{"formula": "tetragonal ordered In0.75Ga0.25N", "sg": "P-4m2", "case": "Pb at the Ga position (Pb_Ga), substitution level 1/8", "xc": "GGA-PBEsol", "remark": "doubtful", "substitution energy [eV]": 2.58}
{"formula": "monoclinic Sr3Pt7Zn2", "sg": "C2/m", "case": "Ni at the Zn position (Ni_Zn), substitution level 1/6", "xc": "PET-OMat-S (machine-learned potential)", "substitution energy [eV]": 0.78}
{"formula": "cubic magnesium dioxide", "case": "Ag at the Mg position (Ag_Mg), substitution level 1/16", "xc": "SevenNet-l3i5 (machine-learned potential)", "substitution energy [eV]": 5.79}
{"formula": "CaIrAl4Si2", "sg": "P4/mmm", "case": "Pb substituting for Si, 1 in 8", "xc": "r²SCAN", "substitution energy [eV]": 1.16}
{"formula": "Ni3N", "sg": "P6322", "case": "Sn substituting for Ni, 1 in 18", "xc": "r2SCAN+rVV10", "remark": "doubtful: it includes the strain energy of another functional's geometry", "substitution energy [eV]": 1.61}
{"formula": "δ′-dititanium nitride", "case": "Sr at the Ti position (Sr_Ti), substitution level 1/20", "xc": "r²SCAN", "substitution energy [eV]": 4.34}
{"formula": "monoclinic Hg3SSe2", "sg": "Cc", "case": "In at the Hg position (In_Hg) (site 3 of 3), substitution level 1/18", "xc": "PET-OMat-S (machine-learned potential)", "substitution energy [eV]": -1.00}
{"formula": "tetragonal Sr2RhPt3Si4", "sg": "P-4m2", "case": "La at the Sr position (La_Sr), substitution level 1/8", "xc": "GGA-PBEsol", "substitution energy [eV]": -1.01}
{"formula": "cubic VIr3", "sg": "Pm-3m", "case": "Pt at the vanadium position (Pt_V), substitution level 1/8", "xc": "r2SCAN+rVV10", "substitution energy [eV]": 2.70}
{"formula": "tetragonal VPt14Zn", "sg": "P4/mmm", "case": "Au at the Pt position (Au_Pt) (site 1 of 5), substitution level 1/28", "xc": "GGA-PBEsol", "substitution energy [eV]": 0.02}
{"formula": "tetragonal ordered In0.8Al0.2P0.8As0.2", "sg": "I-4m2", "case": "Si at the Al position (Si_Al), substitution level 1/5", "xc": "HSE06", "remark": "doubtful", "substitution energy [eV]": 2.46}
{"formula": "ZrV2O7", "sg": "Pa-3", "case": "Ga substituting for Zr, 1 in 4", "xc": "HSE06", "remark": "doubtful: it includes the strain energy of another functional's geometry", "substitution energy [eV]": 8.74}
{"formula": "triclinic cupric tungstate", "sg": "P-1", "case": "Se at the W position (Se_W), substitution level 1/4", "xc": "GGA-PBEsol", "remark": "not the ground state", "substitution energy [eV]": 6.85}
{"formula": "trigonal PdSeS", "sg": "P3m1", "case": "P at the S position (P_S), substitution level 1/9", "xc": "PET-OMAD-S (machine-learned potential)", "remark": "doubtful: it includes the strain energy of another functional's geometry", "substitution energy [eV]": -0.01}
{"formula": "rhombohedral Ca2LaTaO6", "sg": "R-3", "case": "Mo at the Ta position (Mo_Ta), substitution level 1/7", "xc": "HSE06", "substitution energy [eV]": 4.28}
{"formula": "HfCo2NiSi5", "sg": "P3m1", "case": "Ga substituting for Si (site 5 of 5), 1 in 20", "xc": "HSE06", "substitution energy [eV]": 0.32}
{"formula": "Ti2RhSi2", "sg": "P4/mbm", "case": "Ge substituting for Si, 1 in 12", "xc": "r²SCAN", "substitution energy [eV]": 0.56}
{"formula": "tetragonal trigermanium tetranitride", "sg": "I41/amd", "case": "Nb at the Ge position (Nb_Ge) (4-fold site), substitution level 1/12", "xc": "LDA", "remark": "doubtful: it includes the strain energy of another functional's geometry", "substitution energy [eV]": -0.80}
{"formula": "L12 VPd3", "case": "Pb at the vanadium position (Pb_V), substitution level 1/8", "xc": "MS-B86bl", "remark": "not the ground state; doubtful: it includes the strain energy of another functional's geometry", "substitution energy [eV]": 0.22}
{"formula": "orthorhombic B4PAsSb2", "sg": "Pmm2", "case": "Se at the As position (Se_As), substitution level 1/8", "xc": "revTPSS", "remark": "doubtful: it includes the strain energy of another functional's geometry", "substitution energy [eV]": 1.16}
{"formula": "CsRbMgSn", "sg": "Amm2", "case": "As substituting for Sn (site 1 of 2), 1 in 8", "xc": "PET-OMat-S (machine-learned potential)", "substitution energy [eV]": -0.65}
{"formula": "tetragonal MgBeSi2P4", "sg": "I-4", "case": "Pb at the Si position (Pb_Si) (site 2 of 2), substitution level 1/10", "xc": "LAK", "remark": "doubtful: it includes the strain energy of another functional's geometry", "substitution energy [eV]": 1.44}
{"formula": "tetragonal ordered Y4Ge2.5Sn0.5", "sg": "I-4", "case": "As at the Ge position (As_Ge) (site 1 of 2), substitution level 1/10", "xc": "GGA-PBEsol", "substitution energy [eV]": -0.97}
{"formula": "TiRuP", "sg": "P31m", "case": "Te substituting for P (next to 6 Ru and 3 Ti), 1 in 9", "xc": "MS0", "remark": "doubtful: it includes the strain energy of another functional's geometry", "substitution energy [eV]": 2.34}
{"formula": "Pt2PdAl", "sg": "Fmmm", "case": "Sn substituting for Al, 1 in 8", "xc": "PET-MAD-S 1.6 (machine-learned potential)", "substitution energy [eV]": 1.25}
{"formula": "tetragonal HfFe4Al8", "sg": "I4/mmm", "case": "Zn at the Al position (Zn_Al) (12-fold site), substitution level 1/32", "xc": "r²SCAN", "remark": "doubtful", "substitution energy [eV]": 0.56}
{"formula": "monoclinic Hf2ZrVS8", "sg": "P2/m", "case": "Cl at the S position (Cl_S) (next to 2 Hf and 1 V), substitution level 1/16", "xc": "r²SCAN", "remark": "doubtful: it includes the strain energy of another functional's geometry", "substitution energy [eV]": -1.29}
{"formula": "orthorhombic Cu2HgSiS4", "sg": "Pmn21", "case": "Ca at the Cu position (Ca_Cu), substitution level 1/8", "xc": "PET-OMat-S (machine-learned potential)", "substitution energy [eV]": -2.29}
{"formula": "ilmenite cadmium metastannate", "sg": "R-3", "case": "P at the Sn position (P_Sn), substitution level 1/8", "xc": "GGA-PBEsol", "substitution energy [eV]": -0.19}
{"formula": "monoclinic scandium digermanide", "sg": "C2/c", "case": "Al at the Ge position (Al_Ge) (site 2 of 3), substitution level 1/32", "xc": "LDA", "remark": "doubtful: it includes the strain energy of another functional's geometry", "substitution energy [eV]": 0.10}
{"formula": "anticotunnite dimagnesium silicide", "case": "Cd at the Mg position (Cd_Mg) (13-fold site), substitution level 1/32", "xc": "vdW-DF2", "remark": "doubtful: it includes the strain energy of another functional's geometry", "substitution energy [eV]": 0.75}
{"formula": "tetragonal Nb3B2", "sg": "P4/mbm", "case": "Y at the Nb position (Y_Nb) (6-fold site), substitution level 1/18", "xc": "vdW-DF2", "remark": "doubtful: it includes the strain energy of another functional's geometry", "substitution energy [eV]": 1.98}